## HfZrGe2O8 in Cm
r²SCAN results
ΔE_f: -2.75 eV atom⁻¹

## Mg2CdSnSe4 in Pmm2, on the lattice of Mg2PbSnSe4
HSE06 results
density of electronic states g(E) within roughly 0.2 eV on either side of the Fermi level: 0.040 states/eV per atom

## Hf2C in P-3m1
vdW-DF3-opt2 results
density of electronic states g(E) within roughly 0.2 eV on either side of the Fermi level: 0.673 states/eV per atom
average Fermi velocity: 3.311 10⁵ m/s

## BaPb2Te2Se in Immm, constrained to the SrPb2Te2Se lattice
PBEsol results
remark: doubtful
hole effective mass m_h* harmonically averaged over directions: 0.192 mₑ

## Cr2PtB2 in Immm
vdW-DF-cx results
remark: not the ground state; doubtful
density of electronic states g(E) within roughly 0.2 eV on either side of the Fermi level: 0.738 states/eV per atom

## MnFePt3Ni3 in C2/m
SevenNet-0 (machine-learned potential) results
frequency of the lowest Γ-point optical mode (negative values denote imaginary frequencies): -34.21 cm-1

## Hf5TaC6 in C2/m
optB88-vdW results
density of electronic states g(E) within roughly 0.4 eV on either side of the Fermi level: 0.174 states/eV per atom

## MoCo4Ga3 in P4/mmm
OFR2 results
ΔE_f: -0.20 eV atom⁻¹